DFT results

Formula & Space group & System & Method & Result \\
\hline
Gd4Ga2O9 & P21/c & (20-1) surface & r2SCAN & surface energy γ 1.1 J m⁻² \\
ordered ScIn$_{1.5}$Al$_{0.5}$ & Cmmm & - & r2SCAN & calculated band-gap energy 0.0 eV \\
RaY₂NiO₅ & No. 71 & - & Boltzmann equation in the hybrid HSE06 & off-diagonal fraction κ$_{OD}$/κ$_{L}$ at room temperature from phonon Boltzmann transport at the HSE06 level 13.00 %; average frequency-normalised phonon broadening at room temperature at the HSE06 level 3.9 % \\
N$_{3}$Y$_{2}$Zr & P$\bar{3}$m1 & - & r2SCAN & K$_{0}$ 200 GPa \\
S$_{8}$SrV$_{4}$ & R3m & - & HSE06 & calculated minimum vertical gap between the valence and conduction bands 0.78 eV \\
L21 InPd$_{2}$Zr & - & (111) facet & r2SCAN & surface energy γ 1.6 J m⁻² \\
bismuth oxyselenide & I4/mmm & - & HSE06 & calculated minimum vertical gap between the valence and conduction bands 2.13 eV \\
B$_{2}$MnZr$_{2}$ & P4/mbm & - & r2SCAN & mean atomic volume 13 Å^3/atom \\